Computed values

[HSE] monoclinic HfO2, C–F complex (C_O–F_i), charge 0, spin 1/2, on the O site with 3 Hf at a mean 2.08 Å, about C1 symmetry, nucleus: Hf with 7 O at 2.04 to 2.22 Å, 3.29 Å from the atom with the most spin (remark: a lower, rearranged state exists; the isotropic part lacks core polarization): ¹⁷⁷Hf HFC principal value Aii (lowest in magnitude) = 29.9 MHz, principal component of A(¹⁷⁷Hf) with the second-largest magnitude = 30.1 MHz, ¹⁷⁷Hf HFC principal value Aii (greatest in magnitude) = 35.6 MHz